Calculated properties

LAK with a full core hole on r²SCAN geometries gives an O atom (of a hydroxyl; neighbours Ga at 1.85 Å (which has 4 O), In at 2.15 Å (6 O); H at 0.974 Å; 0.97 Å from the defect) at interstitial H (charge +1; as a hydroxyl; nearest metals Ga at 2.4 Å, In at 2.6 Å, In at 2.7 Å, In at 3.0 Å and Ga at 3.1 Å) in amorphous indium-gallium oxide (1:2 In:Ga) (1 eV broadening, energy scale calibrated to ZnO's measured peak) (remark: not checked against measurements; a learned potential made the glass) a cross section at the 1st of 2 maxima in the O K-edge NEXAFS spectrum of 1.19 Mb and a maximum cross-section σ_max of O K-edge absorption peak 2 of 2 of 1.28 Mb.

optB88-vdW on rev-vdW-DF2 geometries gives an ordered monolayer of the amine C6H7N (R-NH2 → RNH2*, R = phenyl) on adsorbate-free Ti(0001) surface (3.85 molecules per nm², 2 per cell) (remark: this kind of calculation missed its lab check; r2SCAN+rVV10's magnetism here may be an artefact; such changes were mostly too negative; noisy by about 0.05 eV; not every molecule is bonded to the surface; a ring has leant over, and binds through its carbons; without spin, though the layer may be magnetic) a work function difference (coated minus uncoated) of -1.29 eV.

RPBE//rev-vdW-DF2 predicts that TiF4* → TiF3* + F* over Al-terminated Al3Ti(110) in the presence of 7.1 CH3 per nm² (1.4 nm² cell) (remark: the surface itself rearranges; the layer rearranges into a lower form than its reference; an adsorbed state may be short-lived; the layer has a lower arrangement that the search missed; counts from the reactant's rearranged layer; the top may be too high, as its layer is in a higher form than the reactant's; the search may have missed a lower arrangement of the layer; the layer is metastable; the reactant is unbound in this method, so this means little) has an energy barrier for the surface reaction from the adsorbed initial state of 1.27 eV.

HSE06 ΔSCF on r²SCAN+rVV10 geometries gives a surface Zr atom (bonded to 7 O, and to O of the adsorbate; 1.7 Å below the adsorbate-free surface's top heavy atom) beside intact adsorbed Si(OEt)4 on hydroxylated monoclinic ZrO2(-111) surface (4.5 bridging OH/nm²) (coverage 0.75 per nm²) (remark: its lab check passed, but had no case like this; its calibration, in a metal, may not carry over; a bond of the surface opens; less sure for a transition metal in a compound) a Zr 3d5/2 core ionization energy (relative to the vacuum level of the surface with no adsorbate, calibrated using one experimental peak) of 186.44 eV.

r²SCAN+rVV10 predicts that polar orthorhombic (Pca21) HfO2 with Y on 6.25% of the cation sites and Ta on 6.25% of the cation sites ((001) film at +2% biaxial strain, one quasi-random Hf28Y2Ta2O64 cell, uniform polarization reversal with oxygen crossing the cation planes, through Pbcm) (remark: not checked against measurements) has an energy barrier for polarization reversal of 166.3 meV per formula unit, an end-point energy difference of the switching path (final minus initial) at fixed dopant arrangement of 0.2 meV per formula unit and a Ps along c (ΔP/2) of 71.2 μC/cm².

r2SCAN meta-GGA predicts that an O atom (bonded to 3 Ga at 1.86 to 1.92 Å) (the higher in coupling of 2 such) in amorphous gallium-zinc oxide (5:1 Ga:Zn) (defect-free, quenched sample 3) (remark: such values missed their lab check; a learned potential made the glass) has a C_Q(¹⁷O) of 5.26 MHz and a quadrupolar asymmetry of 0.67.

PBEsol on HSE06 geometries gives the (N_O + Zr_Hf) complex in monoclinic HfO2 (charge +2, spin 1/2, on the O site with 3 Hf at a mean 2.08 Å, about C1 symmetry) a total hafnium spin population of 0.02 electrons, a total nitrogen spin population of 0.70 electrons, a total oxygen spin population of 0.28 electrons and a total zirconium spin population of 0.00 electrons.

ωB97M-V/SMD//B3LYP-D4 predicts that the first transition state in the aqueous cleavage of the Si-Si bond of SiF3-Si(OH)3 (a cluster model of silicon) by HF2⁻ (3 further explicit waters, etchant at 1 mol/L, associative path; at this point: Si-F forms) has a WBI of the Si–Si bond to the leaving group of 0.79, an IAO atomic charge at the Si centre of 1.52 e, a net atomic charge of the leaving Si from IAO population analysis of 1.52 e and a Si-F WBO (bond being formed) of 0.18.